When the reaction PtO(OH)2(g) + e⁻ → PtO(OH)⁺(g) + OH⁻(g) + e⁻ is calculated with CCSD(T)//ωB97X-D3(BJ) (remark: not checked against measurements; some of this molecule's thresholds have a large triples correction), the thermochemical threshold energy at 0 K is 9.97 eV.
We ran RPBE-D3//r2SCAN+rVV10 on Si2Cl6 adsorbed on low-cristobalite SiO2(101) with a surface Si–CH3 density of 4.9 nm⁻² (non-dissociative adsorption, θ = 0.61 nm⁻²) (remark: not checked against measurements) and found that its adsorption energy (negative if bound) is -0.43 eV.
When an isolated neutral Ge–La atom pair (zero of energy at infinitely separated atoms, lowest electronic state obtained) is calculated with scalar-relativistic LDA (remark: not checked against measurements), the interaction energy (1.3 Å apart) is 57.55 eV, the interaction energy (1.4 Å apart) is 37.64 eV, the interaction energy (1.5 Å apart) is 23.89 eV, the interaction energy (1.6 Å apart) is 14.53 eV, the interaction energy (1.8 Å apart) is 3.946 eV and the interaction energy (2 Å apart) is -0.791 eV.
We ran PBEsol on the 180° (110) domain wall of tetragonal PbTiO3 (+1% biaxial strain, ⊥ P_s) (remark: not checked against measurements) and found that its wall energy is 156 mJ/m², its barrier for the whole wall to move one step is 70.4 mJ/m² and its change in polarization across the wall is 183.4 μC/cm².